| formula | space group | system | functional | remark | result |
|---|---|---|---|---|---|
| polar orthorhombic (Pca21) Hf0.5Zr0.5O2 with Se on 6.25% of the anion sites | - | stress-free, one quasi-random Hf16Zr16O60Se4 cell, uniform polarization reversal with the polar and spacer layers swapping roles | r²SCAN+rVV10 | - | transition-state volume per cation 37.94 Å^3; calculated bandgap (at the transition state) 1.92 eV |
| grain boundary diffusion of Mg in bcc Mo along the Σ3(111)[1-10] symmetric tilt boundary | - | - | GGA-PBEsol | the same calculation in r2SCAN missed its lab check | relative energy of substitutional Mg, referenced to the most stable Mg state there 0.00 eV; energy of substitutional Mg paired with an Mo-site vacancy, relative to the lowest-energy Mg state there 0.97 eV; excess energy of interstitial or interstitialcy Mg over the most favorable Mg state there 1.03 eV |
| Si3N4/Al0.25Ga0.75N (polar faces) | - | Si atom (bonded to 1 H at 1.42 Å and 3 N at 1.76 to 1.79 Å; 2.7 Å from the defect's centre; 2.2 Å into the amorphous Si3N4 from the interface at the metal face (0001) of Al0.25Ga0.75N) at interstitial H (charge -1; 0.9 Å into the amorphous Si3N4 from the interface at the metal face (0001) of Al0.25Ga0.75N) in a stack | PBEsol ΔSCF on HSE06 geometries | atoms' shifts narrowly missed their lab check; one small model of the interface; a bond of the stack has broken; the frozen core made Si's shifts 12% too large in test molecules | Si 2p CLS vs. the same atom with the defect absent -1.71 eV; Si 2p binding-energy shift excluding final-state screening, vs. the same atom with no defect -1.91 eV; final-state contribution to the Si 2p core-level shift relative to the same atom without the defect 0.20 eV |
| rhombohedral YOF | R-3m | Cd on Y's site | r²SCAN | - | net atomic charge of Cd from Bader analysis, defect charge state +1 1.43 e; net atomic charge of Cd from Bader analysis, defect charge state 0 1.42 e; net atomic charge of Cd from Bader analysis, defect charge state -1 1.38 e; net atomic charge of Cd from Bader analysis, defect charge state -3 0.18 e; net atomic charge of Cd from Bader analysis, defect charge state -4 -0.09 e |
| reaction Hf(CH3OH)(MeCp)2(NH2)* → Hf(MeCp)2(NH2)* + CH3OH* on Hf/N-terminated HfN(100) | - | - | rev-vdW-DF2 | this method puts whole depositions too far uphill | reaction energy at infinite separation of the adsorbed species -0.35 eV |
| hexagonal boron nitride | - | Mg_B, at the measured lattice, charge 0, spin 1/2, about C1 symmetry, nucleus: B with 3 N at 1.41 to 1.47 Å, 3.97 Å from the atom with the most spin | HSE | - | nuclear quadrupole coupling constant of ¹¹B 3.64 MHz; asymmetry parameter η 0.21; site spin magnetisation (Voronoi-cell integration) 0.006 electrons; integrated s spin density inside the atomic PAW sphere 0.001 electrons; p contribution to the site's PAW-sphere spin magnetisation 0.004 electrons |
| wet-etch step in which HCl in water breaks the Al-N bond of the AlN cluster model Al(OH)2(H2O)-NH2 | - | route starting with metal binding of the new group, in 1 M pre-associated etchant with 3 extra explicit solvent waters | LC-ωPBE-D3(BJ)/SMD//B3LYP-D4 | this method missed its lab check; the change with temperature is unreliable; the metal has fewer neighbors than in many solids, so may react far more easily than its film; the metal may hold too few waters; ωB97M-V's barriers on metals are below measured ones | decadic logarithm of the Eyring–Polanyi rate per bond in s⁻¹ at 80 °C with the pre-formed etchant complex at 1 mol dm⁻³ 6.6 |
| cubic strontium titanate | Pm-3m | Pd_Sr | r²SCAN with HSE06 band edges | less sure for a partly filled d or f shell; the host's gap is unsure | (2+/+) level relative to the valence band maximum 1.07 eV; (2+/+) level's depth below the conduction band minimum 2.26 eV; (+/0) level relative to the valence band maximum 1.52 eV; (+/0) level's depth below the conduction band minimum 1.81 eV |
| the reaction Zr(CH3O)(MeCp)2(CH3)(g) + 2 SiH4(g) → ZrSi2(s) + MeCpH(g) + cyclo[C(CH2)CHCHCHCH](g) + 1/2 C2H4(g) + HCHO(g) + 5 H2(g) | - | MeCpH: 1-methylcyclopentadiene | r²SCAN+rVV10//rev-vdW-DF2 | this method missed its lab check, putting depositions too far uphill | ZPE-uncorrected reaction energy (electronic energies only) 4.95 eV; ΔG_rxn (200 °C, each gas at 1 bar) 1.07 eV; ΔG_rxn (300 °C, each gas at 1 bar) 0.38 eV; ΔG_rxn (400 °C, each gas at 1 bar) -0.33 eV |
| C | Fd-3m | S on C's site next to interstitial H, net spin 1 μB at charge 0 and 0 μB at charge -1 | DD-r²SCAN | such values missed their lab check | vertical absorption energy for exciting an electron from the defect at charge -1 to the conduction band 0.44 eV; vertical emission energy for recombination of a valence band hole with the defect in charge state -1 5.14 eV |
| bare amorphous InGaZnO4 | - | etch step (*Br)(*O)2ZnBr → the surface without it + ZnBr2(g) (ZnBr2 leaving; once the site has reacted with 2 HBr), at the Zn that starts bonded to O at 1.92, O at 2.03, Br at 2.33 and Br at 2.63 Å, whose 1.92 Å bond breaks, whose 2.03 Å bond breaks, 1.16 nm² cell | rev-vdW-DF2//r²SCAN+rVV10 | not checked against measurements; it's only for a move to another site; one patch of a glass that a learned potential made; other bonds change too | reaction energy to the adsorbed products, before desorption 0.43 eV |
| beta-gallium oxide | - | Re_Ga, charge +3, spin 1/2, on the Ga site with 6 O at a mean 2.00 Å, about Cs symmetry, nucleus: Re with 6 O at 1.86 to 2.02 Å, part of the defect and with the most spin | r²SCAN on HSE06 geometries | - | site spin magnetisation (Voronoi-cell integration) 0.726 electrons |